DFT results

Within r2SCAN, a neutral silicon-site vacancy (site 4 of 5) in ordered TiSi0.875Ge0.125 (space group C2/m) (32-atom host supercell) is found to have a density of states N(E) averaged over approximately E_F ± 0.4 eV of 0.603 states/eV per atom.